DFT results

| Compound | Space group | Method | Remark | Formation energy [eV/atom] |
|---|---|---|---|---|
| PtNiCo2Ca4N4 | Fmmm, No. 69 | DFT-PBEsol | - | -0.72 |
| antiperovskite Mg$_3$NBi | - | PET-OMat-S+D3(BJ) (machine-learned potential) | - | -0.61 |
| hexagonal PtAuGa | P6$_3$/mmc | rev-vdW-DF2 | doubtful: it includes the strain energy of another functional's geometry | -0.22 |
| Sb4Al4NAs7 | R3m | PET-OMat-S (machine-learned potential) | - | -0.02 |
| tetragonal BaPdZnAs$_2$ | I-4m2 | DFT-r2SCAN | - | -0.77 |
| rhombohedral IrRh$_3$P$_4$S$_4$ | R3 | DFT-r2SCAN | - | -0.87 |
| tetragonal CaMg$_2$NAs | P4/mmm | PET-OMAD-S (machine-learned potential) | - | -0.91 |
| monoclinic Cu$_2$HgPbSSe$_3$ | Cm | DFT-HSE06 | - | -0.29 |
| tetragonal HfTiMnRh | P4mm | DFT-HSE06 | - | -0.36 |
| orthorhombic CuAlSiO$_4$ | Imma | DFT-r2SCAN | - | -2.27 |
| tetragonal B$_2$NP | I-42d | DFT-PBEsol | - | -0.50 |
| monoclinic Pb$_6$S$_3$Se$_2$Te | C2/m | TM | doubtful: it includes the strain energy of another functional's geometry | -0.54 |
| tetragonal BaAgAu$_2$Ga | I-4m2 | DFT (LDA) | - | -0.45 |
| Hf4GaSi | I422 | BEEF-vdW | - | -0.55 |
| trigonal ScAlWO$_6$ | P-31c | N12 | - | -2.60 |
| YScSb | P4/nmm | SCAN | - | -0.97 |
| trigonal CoNiCu | P3m1 | DFT (LDA) | doubtful: it includes the strain energy of another functional's geometry | 0.09 |
| monoclinic Sn$_2$Ge$_2$STe$_2$Se | Pm | DFT-r2SCAN | doubtful: it includes the strain energy of another functional's geometry | -0.21 |
| trigonal MoWSe$_2$Te$_2$ | P3m1 | DFT-HSE06 | doubtful: it includes the strain energy of another functional's geometry | -0.42 |
| tetragonal Zr$_2$PdZn$_3$In$_2$ | P-4m2 | SCAN+rVV10 | doubtful: it includes the strain energy of another functional's geometry | -0.33 |
| MgAgCuIn | F-43m | DFT-HSE06 | doubtful: it includes the strain energy of another functional's geometry | -0.14 |
| rhombohedral RbRhF$_6$ | R-3m | r2SCAN+rVV10 | - | -2.10 |
| trigonal Cd$_3$PbS$_3$Te | P3m1 | DFT (LDA) | doubtful: it includes the strain energy of another functional's geometry | -0.44 |
| hexagonal FeNi$_5$ | P-6m2 | DFT-HSE06 | - | -0.05 |